{"compound": "Ga-Zn-O in the amorphous phase (Ga:Zn at. ratio 2:1)", "system": "Ga atom (bonded to 4 O; 3.09 Å from the defect) at interstitial H (charge +1; as a hydroxyl; nearest metals Zn at 2.3 Å, Ga at 2.4 Å, Ga at 2.9 Å, Zn at 3.0 Å and Ga at 3.1 Å)", "method": "DFT (r2SCAN)", "remark": "not checked against measurements; a learned potential made the glass; includes a lasting rearrangement of the glass; without the cell's charged background, about 0.2 eV higher per unit of positive charge; with the core hole its sign may differ", "ΔEB(Ga 1s, initial state) with respect to the pristine-film Ga average [eV]": 0.54, "initial-state contribution to the Ga 1s binding energy shift, referenced to the same atom with no defect present [eV]": 0.05}
{"compound": "In-Ga-O in the amorphous phase (In:Ga at. ratio 1:5)", "system": "Ga atom (bonded to 5 O; 3.93 Å from the defect) at an O vacancy holding one H (charge -1; as H on metal; the missing O was bonded to 4 Ga; nearest metals Ga at 1.4 Å, Ga at 1.8 Å, Ga at 2.3 Å, Ga at 2.5 Å and Ga at 3.3 Å)", "method": "DFT (r2SCAN)", "remark": "not checked against measurements; a learned potential made the glass; it may ionize in a larger cell; metals trap two of the electrons, and in HSE06 such forms are almost never as stable as charge +1; without the cell's charged background, about 0.2 eV higher per unit of positive charge; with the core hole its sign may differ", "ΔEB(Ga 1s, initial state) with respect to the pristine-film Ga average [eV]": -0.10, "initial-state contribution to the Ga 1s binding energy shift, referenced to the same atom with no defect present [eV]": -0.07}
{"compound": "In-Ga-O in the amorphous phase (In:Ga at. ratio 1:2)", "system": "Ga atom (bonded to 4 O; 2.84 Å from the defect) at interstitial H (charge +1; as a hydroxyl; nearest metals Ga at 2.4 Å, In at 2.8 Å, Ga at 2.8 Å, In at 3.0 Å and Ga at 3.1 Å)", "method": "DFT (r2SCAN)", "remark": "not checked against measurements; a learned potential made the glass; without the cell's charged background, about 0.2 eV higher per unit of positive charge; with the core hole its sign may differ", "ΔEB(Ga 1s, initial state) with respect to the pristine-film Ga average [eV]": -0.02, "initial-state contribution to the Ga 1s binding energy shift, referenced to the same atom with no defect present [eV]": 0.17}